First-principles data

## ScGa2AlO6 (C2/c), (001) surface, 7.7 Å film
HSE06 results
surface energy: 1.4 J m-2

## Ag1 Al1 S2 (P3m1, #156), Te-for-Al substitution, 25% Te
PBEsol results
theoretical max. energy gap near EF: 0.375 eV
theoretical E_gap (HOMO-LUMO): 0.000 eV
expt.: undoped Ag1 Al1 S2 (chalcopyrite, I-42d): band gap 3.13 eV

## Cr1 N5 Nb4 (I4/m, #87), (001) slab, 8.6 Å film
HSE06 results
WF: 2.9 eV

## Sn5Ge11 (P-4m2)
SCAN+rVV10 results
theoretical E_gap (HOMO-LUMO): 0.000 eV

## Ga3 In5 Te8 (I4/mmm, #139), neutral vacancy on the Te sublattice (next to 1 Ga and 5 In), 32-atom cell, from the pure elements
HSE06 results
remark: doubtful: it includes the strain energy of another functional's geometry
energy of formation: 1.6 eV

## La1 Rh1 Sc1 Si2 (I4̄m2, #119), (100) slab, 6.2 Å film
TASK results
DOS within ~0.2 eV of EF: 0.539 states/eV per atom

## Rb1 Se2 Ti1, (001) film, about 8 Å thick (on the ordered crystal's own axes)
BLYP results
maximum local spin moment: 0.858 μ_B

## Au2 In2 Ni3 (R3̄m, #166), (0001) slab, 6.7 Å film
r2SCAN+rVV10 results
WF: 4.7 eV

## O1 Si10 Sr10 (C2/m, #12), Ba-for-Sr substitution (14-fold site), 1 in 20
HISS+SOC results
DOS within ~0.4 eV of EF: 0.217 states/eV per atom

## Al3 Ba1 Mn1 (Pm3̄m, #221)
PBEsol results
DOS within ~0.4 eV of EF: 0.426 states/eV per atom
Hill shear modulus: 50.57 GPa
Young's modulus E in the Hill approximation: 123.3 GPa
elastic stiffness constant C11: 196.4 GPa
elastic stiffness constant C12: 11.48 GPa
elastic stiffness constant C44: 32.96 GPa

## Ti3Rh2Pd (P4/mmm)
r2SCAN+SOC results
DOS within ~0.2 eV of EF: 1.249 states/eV per atom

## Al1 Fe1 (Imma, #74), (001) slab, 16.3 Å film
PBEsol+DMFT results
long-time d-shell moment in the paramagnet (maximum over sites): 2.018 μ_B
largest instantaneous d-electron local moment: 2.395 μ_B